Calculated properties

Q: What does r2SCAN+rVV10 with HSE06 band edges give for AgSbF₆ (110)/AlGaAs₂ (112) [zincblende (110)]?
A: The VBO (film relative to the substrate) is -2.61 eV and the CBO (film relative to the substrate) is -1.02 eV.

Q: What does r2SCAN+rVV10 with HSE06 band edges give for SrTiO₃ (110)/Sr₃V₂O₈ (011̄2)?
A: The VBO (film relative to the substrate) is 0.68 eV and the CBO (film relative to the substrate) is -1.22 eV.

Task: estimate the r2SCAN+rVV10 with HSE06 band edges result for R-3c Ga2O3(01-12) on Cmc21 Ge2ON2(110).
Answer: VBO (film relative to the substrate) -0.40 eV and CBO (film relative to the substrate) -0.22 eV

Task: estimate the r2SCAN+rVV10 with HSE06 band edges result for I4mm Pb2ZrTiO6(100) [perovskite (110)] on P21/c SrBiO3(010).
Answer: VBO (film relative to the substrate) -0.77 eV